Computed values

With DFT (PBEsol), we obtain for In3PAsSb (010) (space group Imm2) (8.7 Å thick layer) a theoretical minimum direct band gap of 0.666 eV. Calculations on Mg4ZnO5 (space group C2/m) with MACE-MPA-0+D3(BJ) (machine-learned potential) (remark: without LO-TO splitting) yield a highest Γ-point phonon frequency of 563 1/cm. With TPSS, we obtain for In4Ga2P3As3 (space group Cm) a formation energy of -0.2 eV atom⁻¹. With DFT (PBE), we obtain for Mg substituting for Sc (site 3 of 3) in Sc5AlN6 (space group P2/m) (10% Mg) (remark: doubtful: the cell isn't fully relaxed) a theoretical maximum bandgap in the neighbourhood of the Fermi energy of 0.442 eV and a theoretical ε(lowest unoccupied) − ε(highest occupied) of 0.000 eV. With RPBE, we obtain for Mg5S4Te (11-20) (space group R-3m) (3.8 Å thick layer) an EA of 2.9 eV. Calculations on ZrTa2Si6 (space group C222) with r2SCAN meta-GGA yield a V/N of 15 Å³ per atom. With DFT (PBE), we obtain for Al5P2As3 (space group Cm) a direction-averaged hole mass mh (harmonic mean) of 0.287 m0. With DFT (PBEsol), we obtain for a neutral O interstitial in CuMnSb (space group I-4m2) (24-atom cell, chemical potentials of the pure elements) a defect formation enthalpy ΔHf of -0.3 eV. With DFT-LDA, we obtain for an isolated sheet of ZrTiSe4 (space group P2/m) (2-layer stack) (remark: doubtful) an electronic DOS in a window of about ±0.2 eV centered on the Fermi energy of 0.182 states/eV per atom. With DFT-LDA, we obtain for Ge-site Sn in SiGe (space group Iba2) (substituted fraction x = 1/16) an electronic DOS in a window of about ±0.4 eV centered on the Fermi energy of 0.168 states/eV per atom. With r2SCAN+D4, we obtain for the (0001) surface of trigonal Te (space group P3121) (9.9 Å film) (remark: doubtful: it includes the strain energy of another functional's geometry) a surface energy γ of 0.5 J/m^2. Calculations on aluminum nitride (110) (space group F-43m) (15.5 Å thick layer) with HSE06 hybrid DFT yield an EA of 2.4 eV. As measured, AlN (phase not stated) has an electron affinity of 1.9 eV (clean surface, approximate).